DFT results

rutile GeO2 [P42/mnm], As on Ge's site next to F on O's site, charge +1, spin 1/2, about Cs symmetry, nucleus: O with 2 Ge at 1.86 to 1.94 Å and 1 As at 1.94 Å, 1.94 Å from the atom with the most spin by DD-PBE0 on HSE06 geometries (remark: this charge is never the stable one) → isotropic ¹⁷O hyperfine coupling a -116 MHz, axial ¹⁷O hyperfine coupling b (A∥ = a + 2b) -21.3 MHz, quadrupole coupling eQVzz/h of ¹⁷O 8.99 MHz, net spin on the atom (in its Voronoi cell) 0.128 electrons